First-principles data

crystal  symmetry  system  functional  remark  energy of substitution [eV]
cubic WO₃ (tungstia)  Pm3̄m  Ni on the W site, 1 in every 8 substituted  r2SCAN+rVV10  -  10.80
M'-yttrium orthotantalate  P2/c  Ag on the Ta site, 1 in every 4 substituted  r2SCAN+D3(BJ)-ATM  -  13.69
tetragonal H₆KMg₂Rb  P4/mmm  Ba on the K site, 1 in every 4 substituted  PET-OMat-S+D3(BJ) (machine-learned potential)  -  -0.73
tetragonal BaZrO₃ (barium zirconium oxide)  I4/mcm  Ir on the Zr site, 1 in every 6 substituted  BEEF-vdW  doubtful: it includes the strain energy of another functional's geometry  8.74
cadmium metagermanate perovskite  -  Bi on the Ge site, 1 in every 8 substituted  DFT (LDA)  doubtful: it includes the strain energy of another functional's geometry  3.37
monoclinic Ca₃PdZn₈  C2/m  Cd on the Ca site (16-fold site), 1 in every 9 substituted  DFT-r2SCAN  -  0.48
MoPt2  Cmcm  Pb substituting for Mo, 1 in 12  r2SCAN+SOC  doubtful: it includes the strain energy of another functional's geometry  2.49
trigonal TaSi₂ (tantalum disilicide)  P3₂12  Lu on the Ta site, 1 in every 9 substituted  rev-vdW-DF2  doubtful: it includes the strain energy of another functional's geometry  0.40
cubic Ba₂O₆RhZr  Fm3̄m  Sc on the Zr site, 1 in every 4 substituted  DFT-r2SCAN  -  1.50
Li2CuO2  C2/m  Cd substituting for Li, 1 in 12  DFT-PBEsol  -  2.70
orthorhombic As₂Ga₄NP  Pmm2  S on the P site, 1 in every 4 substituted  DFT-r2SCAN  -  -0.18
double perovskite strontium aluminum niobate  -  Se on the Al site, 1 in every 4 substituted  DFT-PBEsol  -  9.33
triclinic HgPb₃Se₆Sn₂  P1̄  Al on the Pb site (site 2 of 2), 1 in every 9 substituted  DFT-HSE06  doubtful: it includes the strain energy of another functional's geometry  -0.33
hexagonal AlSb₃Zr₅  P6₃/mcm  Hg on the Al site, 1 in every 4 substituted  DFT (LDA)  doubtful: it includes the strain energy of another functional's geometry  0.28
orthorhombic Ca₂Cu₃O₅  Cmmm  Y on the Ca site, 1 in every 8 substituted  PET-OMat-S (machine-learned potential)  -  -1.91
hexagonal Pt₂Te  P6₃/mmc  P on the Te site, 1 in every 8 substituted  r2SCAN+SOC  -  -0.22
tetragonal Be₂SeTe  I4̄2d  P on the Te site, 1 in every 16 substituted  DFT-r2SCAN  -  1.31
orthorhombic AgF₅Mg₂  Cmcm  Br on the F site (site 3 of 3), 1 in every 30 substituted  r2SCAN+rVV10  doubtful: it includes the strain energy of another functional's geometry  3.26
wolframite-type ScNbO4  P2/c  Se substituting for O (next to 1 Nb and 2 Sc), 1 in 16  MACE-MPA-0 (machine-learned potential)  -  5.37
orthorhombic Al₃AsInP₃  Pmm2  C on the P site (site 3 of 3), 1 in every 12 substituted  DFT-PBEsol  -  2.54
tetragonal AlCuPt₂  P4/mmm  Sn on the Al site, 1 in every 8 substituted  r2SCAN+SOC  doubtful: it includes the strain energy of another functional's geometry  1.77
orthorhombic CuRu₃Ti₄  Pmmm  Sc on the Ti site (next to 4 Cu and 4 Ru), 1 in every 16 substituted  PET-MAD-S 1.6 (machine-learned potential)  -  -0.19
cubic BaIrP  P2₁3  Se on the P site, 1 in every 8 substituted  DFT-PBEsol  -  0.34
hexagonal Si₃Y₅  P6₃/mcm  Pb on the Si site, 1 in every 12 substituted  r2SCAN+SOC  doubtful: it includes the strain energy of another functional's geometry  0.27
CaNiAgGe  P4/nmm  Si substituting for Ge, 1 in 8  r2SCAN+SOC  doubtful: it includes the strain energy of another functional's geometry  -0.14
Ca2LaCu  P4mm  Au substituting for Cu, 1 in 8  WC  doubtful: it includes the strain energy of another functional's geometry  -1.49
triclinic MgP₄ (magnesium tetraphosphide)  P1̄  As on the P site (4-fold site), 1 in every 24 substituted  DFT-r2SCAN  -  0.23
rhombohedral Mg₄Pt₃  R3̄m  Au on the Pt site (14-fold site), 1 in every 12 substituted  DFT-HSE06  -  0.66
Fr2MnCl4  I4/mmm  O substituting for Cl (next to 2 Mn), 1 in 16  DFT-PBEsol  -  0.14
tetragonal Hf₂N₄TiZr  P4/mmm  Nb on the Zr site, 1 in every 4 substituted  DFT-HSE06  -  1.34
triclinic Pb₆STe₅  P1̄  Sb on the Pb site (next to 1 S and 5 Te), 1 in every 12 substituted  DFT (LDA)  doubtful: it includes the strain energy of another functional's geometry  1.29
CaF2-type nickel disilicide  -  Co on the Si site, 1 in every 32 substituted  DFT-r2SCAN  doubtful  -0.39